subsurface interstitial F under the Mo(110) surface, the most weakly bound atom of an adsorbed layer of 5.3 F atoms/nm² (3 per cell), with the others left on the surface, most stable site 2.15 to 4.3 Å deep | rev-vdW-DF2 | wavenumber ν̃ of the lowest of three localised fluorine vibrations in a static lattice: 354 1/cm | F local vibrational mode (LVM) frequency, middle of three, host frozen: 508 1/cm | ν_max(F) (highest of 3 modes, fixed host): 531 1/cm
asymmetric 40.5° grain boundary (5 -14 3)/(-5 -13 6) (Σ23) in fluorite CoSi2 | r2SCAN + Landauer transport (remark: this method missed its lab check on pure metals' clean boundaries; a lower structure may exist; may depend on the cell's size) | AR: 2.39 fΩ m² | average probability that an electron coming from the (5 -14 3) grain is reflected: 65.5 % | average probability that an electron coming from the (-5 -13 6) grain is reflected: 66.0 % | G/A (Landauer): 0.2749 ×10¹⁵ S/m²
SiH2(NEt2)2 adsorbed on bare AlN(10-10), molecularly adsorbed at 0.59 per nm² | r2SCAN+rVV10 (remark: not checked against measurements; partly dissociated, with a bond stretched by over 18%) | electronic adsorption energy ΔE_ads, exothermic negative: -4.53 eV
regular Zn-O bond near the a-HfO2/a-InGaZn4O7 interface, 0.2 Å into the amorphous HfO2 from interface 1, total charge 0, reaction: among the atoms of Zn-O + H2O, a step that breaks O-Hf and O-H and forms Ga-O, Zn-O, Zn-O, O-Hf and O-H | HISS (remark: one path at one site in one model; a more direct path may be much lower; an end point may not be fully relaxed; the products have a lower arrangement; not checked against measurements) | back-reaction barrier, E_b,rev: 0.34 eV
unsupported (11-20) nanosheet of 10 cation layers taken from the wurtzite polymorph of GaN (P6_3mc), after adsorption of 1 H2O per 29 Å² on each of the two surfaces | r2SCAN+rVV10 (remark: not checked against measurements) | avg. cation Bader charge, cation layer no. 1 from surface, avg. of both faces: 1.62 e | avg. cation Bader charge, cation layer no. 2 from surface, avg. of both faces: 1.63 e | avg. cation Bader charge, cation layer no. 3 from surface, avg. of both faces: 1.62 e | avg. cation Bader charge, cation layer no. 4 from surface, avg. of both faces: 1.62 e | avg. cation Bader charge, cation layer no. 5 from surface, avg. of both faces: 1.62 e
amorphous oxide with a metal composition of In:Ga:Zn = 5:1:6, O atom (neighbours In at 2.05 Å (which has 3 O), In at 2.10 Å (6 O), In at 2.19 Å (6 O); 3.58 Å from the defect) at an O vacancy holding one H (charge 0; as H on metal; the missing O was bonded to 2 In and 2 Zn; nearest metals In at 2.0 Å, Zn at 2.0 Å, In at 2.2 Å, Zn at 2.7 Å and Ga at 3.6 Å) | LAK on r2SCAN geometries (remark: not checked against measurements; a learned potential made the glass; this form is never the stable one in HSE06) | oxygen-17 isotropic hyperfine coupling (HFC): -38.9 MHz | ¹⁷O hyperfine principal value (smallest in magnitude): -26.3 MHz | ¹⁷O HFC tensor principal value of intermediate magnitude: -26.6 MHz | ¹⁷O HFC tensor principal value of greatest magnitude: -63.7 MHz
monoclinic hafnium oxide, migration of the B interstitial, path: the lowest for long-range travel along one line, charge +3 | PBEsol (remark: a rival form or path lies close; not checked against measurements) | minimum eigenvalue of ΔP_ij = P_ij(saddle) − ⟨P_ij(ground state)⟩, averaged over orientations, P being the elastic dipole tensor (positive for expansion): -11.7 eV | middle eigenvalue of ΔP = P_saddle − ⟨P_ground state⟩, with ⟨ ⟩ the average over orientations (positive for lattice expansion): -5.0 eV | maximum eigenvalue of the elastic dipole difference P_saddle − ⟨P_gs⟩, with ⟨ ⟩ the average over orientations (positive = expansive): 4.7 eV
dissociation of adsorbed Al(CH3)Cl into adsorbed Al(CH3) and Cl on Rh(111) | RPBE//rev-vdW-DF2 (remark: the saddle is mainly another motion than the bond's breaking) | E_a from the adsorbed reactant: 0.19 eV
polar orthorhombic HfO2 (space group 29) with cation-site Ba at 3.12% and compensating O vacancies on 1.56% of the O sublattice, (111) thin film under +2% epitaxial strain, equal biaxial, one Hf31BaO63 SQS supercell, single-domain, Cartesian 1 along the longest lattice vector of the polar cell, 3 along +P with fluorite as the zero of polarization | r2SCAN+rVV10 (remark: not checked against measurements) | elastic stiffness coefficient c44 (Voigt notation): 87 GPa | elastic stiffness coefficient c55 (Voigt notation): 71 GPa | elastic stiffness coefficient c66 (Voigt notation): 109 GPa
gaseous SiMe3(NEtMe), name: (ethylmethylamino)trimethylsilane | B2GP-PLYP-D3(BJ)//ωB97X-D3(BJ) (remark: not checked against measurements) | ionisation energy (vertical): 7.89 eV | ionization energy (adiabatic): 7.42 eV
Co in P63/mmc, interstitial O, ferromagnetic, most stable site, O next to 6 Co, O taken from H2O with release of H2 | r2SCAN on rescaled RPBE geometries (remark: the same calculation in RPBE missed its lab check on heats of solution; this functional tends to overestimate metals' moments) | solution energy without ZPE correction: 2.15 eV | ZPE-corrected solution energy (ZPE from RPBE): 1.92 eV
elementary step TiH(NH2)Cl* → TiHCl* + NH2* on TiN(100) with mixed N/Ti termination | RPBE//rev-vdW-DF2 (remark: this method puts whole depositions too far uphill) | reaction energy for separately adsorbed reactants and products: 1.33 eV
α-quartz silica, nearest-neighbor P_Si–H_i pair, charge +1, spin 1/2, about C1 symmetry, nucleus: O with 1 P at 1.55 Å and 1 Si at 1.69 Å, 1.55 Å from the atom with the most spin | HSE06 (remark: this charge is never the stable one) | isotropic hyperfine parameter a for ¹⁷O: -21.2 MHz | anisotropic ¹⁷O hyperfine coupling constant b (A∥ = a + 2b): -20.4 MHz | eQV_zz/h at the ¹⁷O nucleus: -6.59 MHz | quadrupole asymmetry parameter: 0.50 | Voronoi spin population of the atom: 0.106 electrons | N_s↑ − N_s↓ in the atom's PAW sphere: 0.003 electrons
amorphous oxide with a metal composition of In:Ga:Zn = 2:1:2, Zn atom (bonded to 4 O; 3.62 Å from the defect) at an O vacancy holding two H (charge 0; as two H on metals; the missing O was bonded to 3 In and 1 Ga; nearest metals Ga at 1.9 Å, In at 2.3 Å, In at 2.6 Å, In at 2.6 Å and Ga at 3.3 Å) | LAK on r2SCAN geometries (remark: such values missed their lab check; a learned potential made the glass) | ⁶⁷Zn quadrupole coupling C_Q (eQV_zz/h): -27.4 MHz
polar orthorhombic Hf0.5Zr0.5O2 (space group 29) with cation-site Ca at 3.12% and compensating O vacancies on 1.56% of the O sublattice, film orientation (111), +3% biaxial strain, Zr16Hf15CaO63 simulation cell, one quasi-random structure | r2SCAN+rVV10 (remark: not checked against measurements) | cell length a: 5.316 Å | unit-cell parameter b: 5.111 Å | lattice constant c: 5.128 Å
O-deficient orthorhombic Pca2_1 HfO2 with uncompensated vacancies on 1.56% of the O sites, (111) film at 0% biaxial strain, Hf32O63 cell, uniform polarization reversal with oxygen crossing the cation planes, through Pbcm | r2SCAN+rVV10 | mean anion displacement relative to the cations: 0.690 Å | effective anion charge averaged over the switching path: -2.05 e